orthorhombic Pca2₁ ZrO2, clamped to the polar phase's (011) plane at -1% biaxial strain, in its own lowest orientation by r²SCAN+rVV10 → mean Bader charge of Zr 2.69 e, mean Bader charge of O -1.34 e